DFT results

MoOBr4 adsorbed on the Mo (110) facet was studied in detailed balance with unit sticking on rev-vdW-DF2 (remark: this method missed its lab check on binding energies; some starts fell apart, so it may be short-lived), where its log10 k_des (s⁻¹) at 200 °C equals -51.0, its log10 k_des (s⁻¹) at 300 °C equals -39.1 and its log10 k_des (s⁻¹) at 400 °C equals -30.7.
C6H6 adsorbed on the Ru (10-11) facet was studied in detailed balance with unit sticking on r²SCAN+rVV10//rev-vdW-DF2 (remark: the same calculation in rev-vdW-DF2 missed its lab check on binding energies), where its log10 k_des (s⁻¹) at 200 °C equals -15.8, its log10 k_des (s⁻¹) at 300 °C equals -10.0 and its log10 k_des (s⁻¹) at 400 °C equals -6.0.
MoOI3* on Si-terminated t-MoSi2(112) was studied in detailed balance with unit sticking on rev-vdW-DF2 (remark: this method missed its lab check on binding energies; some starts fell apart, so it may be short-lived), where its log10 k_des (s⁻¹) at 200 °C equals -22.8, its log10 k_des (s⁻¹) at 300 °C equals -15.5 and its log10 k_des (s⁻¹) at 400 °C equals -10.3.
NH3* on TiSi2(131) (C54 phase, Si/Ti termination, cell with a < b < c) was studied in detailed balance with unit sticking on optB88-vdW//rev-vdW-DF2 (remark: the same calculation in rev-vdW-DF2 missed its lab check on binding energies), where its log10 k_des (s⁻¹) at 200 °C equals 0.3, its log10 k_des (s⁻¹) at 300 °C equals 2.8 and its log10 k_des (s⁻¹) at 400 °C equals 4.5.
SiClF3* on Si-terminated Mo5Si3(110) was studied in detailed balance with unit sticking on optB88-vdW//rev-vdW-DF2 (remark: the same calculation in rev-vdW-DF2 missed its lab check on binding energies), where its log10 k_des (s⁻¹) at 200 °C equals 12.4, its log10 k_des (s⁻¹) at 300 °C equals 12.8 and its log10 k_des (s⁻¹) at 400 °C equals 13.1.
Al(CH3CH(CH2)CH3)2Cp adsorbed on Al-terminated Al3Ta(110) was studied in detailed balance with unit sticking on r²SCAN+rVV10//rev-vdW-DF2 (remark: the same calculation in rev-vdW-DF2 missed its lab check on binding energies; some starts fell apart, so it may be short-lived), where its log10 k_des (s⁻¹) at 200 °C equals 7.9, its log10 k_des (s⁻¹) at 300 °C equals 9.9 and its log10 k_des (s⁻¹) at 400 °C equals 11.3.
Within detailed balance with unit sticking on optB88-vdW//rev-vdW-DF2, HiPr-amd adsorbed on Ni/Si-terminated NiSi(111) (HiPr-amd: N,N'-diisopropylacetamidine) (remark: the same calculation in rev-vdW-DF2 missed its lab check on binding energies) is found to have a log10 k_des (s⁻¹) at 200 °C of -4.2, a log10 k_des (s⁻¹) at 300 °C of 0.1 and a log10 k_des (s⁻¹) at 400 °C of 3.1.
CH3NHCHCH2 adsorbed on the Co (0001) facet was studied in detailed balance with unit sticking on optB88-vdW//rev-vdW-DF2 (remark: the same calculation in rev-vdW-DF2 missed its lab check on binding energies), where its log10 k_des (s⁻¹) at 200 °C equals 3.7, its log10 k_des (s⁻¹) at 300 °C equals 6.2 and its log10 k_des (s⁻¹) at 400 °C equals 8.0.
Within detailed balance with unit sticking on r²SCAN+rVV10//rev-vdW-DF2, CH3CH(CH3)NCH2 adsorbed on the Al/Co termination of CoAl(110) (remark: the same calculation in rev-vdW-DF2 missed its lab check on binding energies; the slab's lower magnetic state isn't used) is found to have a log10 k_des (s⁻¹) at 200 °C of -7.6, a log10 k_des (s⁻¹) at 300 °C of -3.0 and a log10 k_des (s⁻¹) at 400 °C of 0.1.
CH2CF2 adsorbed on Ir(111) was studied in detailed balance with unit sticking on rev-vdW-DF2 (remark: this method missed its lab check on binding energies), where its log10 k_des (s⁻¹) at 200 °C equals 2.5, its log10 k_des (s⁻¹) at 300 °C equals 5.1 and its log10 k_des (s⁻¹) at 400 °C equals 6.8.
Within detailed balance with unit sticking on RPBE//rev-vdW-DF2, NO adsorbed on the Al/Rh termination of RhAl(110) (remark: the same calculation in rev-vdW-DF2 missed its lab check on binding energies) is found to have a log10 k_des (s⁻¹) at 200 °C of 4.7, a log10 k_des (s⁻¹) at 300 °C of 6.7 and a log10 k_des (s⁻¹) at 400 °C of 8.0.
Si2Cl6 adsorbed on Si-terminated IrSi(011) (axes b < a < c) was studied in detailed balance with unit sticking on rev-vdW-DF2 (remark: this method missed its lab check on binding energies), where its log10 k_des (s⁻¹) at 200 °C equals 11.6, its log10 k_des (s⁻¹) at 300 °C equals 12.4 and its log10 k_des (s⁻¹) at 400 °C equals 13.0.
CH3CCC(CH3)O adsorbed on Ru/Si-terminated CsCl-type RuSi(110) was studied in detailed balance with unit sticking on optB88-vdW//rev-vdW-DF2 (remark: the same calculation in rev-vdW-DF2 missed its lab check on binding energies), where its log10 k_des (s⁻¹) at 200 °C equals -6.8, its log10 k_des (s⁻¹) at 300 °C equals -2.1 and its log10 k_des (s⁻¹) at 400 °C equals 1.2.
WOI3 adsorbed on W(110) was studied in detailed balance with unit sticking on rev-vdW-DF2 (remark: this method missed its lab check on binding energies; some starts fell apart, so it may be short-lived), where its log10 k_des (s⁻¹) at 200 °C equals -46.1, its log10 k_des (s⁻¹) at 300 °C equals -34.7 and its log10 k_des (s⁻¹) at 400 °C equals -26.7.
Within detailed balance with unit sticking on optB88-vdW//rev-vdW-DF2, WBr4 adsorbed on Si-terminated tetragonal WSi2(112) (remark: the same calculation in rev-vdW-DF2 missed its lab check on binding energies; the surface itself rearranges) is found to have a log10 k_des (s⁻¹) at 200 °C of -15.1, a log10 k_des (s⁻¹) at 300 °C of -9.3 and a log10 k_des (s⁻¹) at 400 °C of -5.3.
AlCpI2 adsorbed on Al-terminated Al3Ti(110) was studied in detailed balance with unit sticking on r²SCAN+rVV10//rev-vdW-DF2 (remark: the same calculation in rev-vdW-DF2 missed its lab check on binding energies; some starts fell apart, so it may be short-lived), where its log10 k_des (s⁻¹) at 200 °C equals -6.7, its log10 k_des (s⁻¹) at 300 °C equals -2.5 and its log10 k_des (s⁻¹) at 400 °C equals 0.5.
CH3N(CH3)CH2CHNCH3* on Si-terminated CoSi2(111) was studied in detailed balance with unit sticking on rev-vdW-DF2 (remark: this method missed its lab check on binding energies), where its log10 k_des (s⁻¹) at 200 °C equals -1.1, its log10 k_des (s⁻¹) at 300 °C equals 2.5 and its log10 k_des (s⁻¹) at 400 °C equals 5.0.
Within detailed balance with unit sticking on r²SCAN+rVV10//rev-vdW-DF2, C2H2 adsorbed on the Hf/N termination of HfN(100) (remark: the same calculation in rev-vdW-DF2 missed its lab check on binding energies; the program warned about an electronic state) is found to have a log10 k_des (s⁻¹) at 200 °C of -7.3, a log10 k_des (s⁻¹) at 300 °C of -3.2 and a log10 k_des (s⁻¹) at 400 °C of -0.3.
Within detailed balance with unit sticking on r²SCAN+rVV10//rev-vdW-DF2, SiO adsorbed on Si-terminated NbSi2(10-12) (remark: the same calculation in rev-vdW-DF2 missed its lab check on binding energies) is found to have a log10 k_des (s⁻¹) at 200 °C of -15.0, a log10 k_des (s⁻¹) at 300 °C of -9.5 and a log10 k_des (s⁻¹) at 400 °C of -5.7.
CF2CCHC(CF2)OH adsorbed on Al-terminated θ-CuAl2(001) was studied in detailed balance with unit sticking on r²SCAN+rVV10//rev-vdW-DF2 (remark: the same calculation in rev-vdW-DF2 missed its lab check on binding energies; some starts fell apart, so it may be short-lived), where its log10 k_des (s⁻¹) at 200 °C equals -16.0, its log10 k_des (s⁻¹) at 300 °C equals -9.6 and its log10 k_des (s⁻¹) at 400 °C equals -5.2.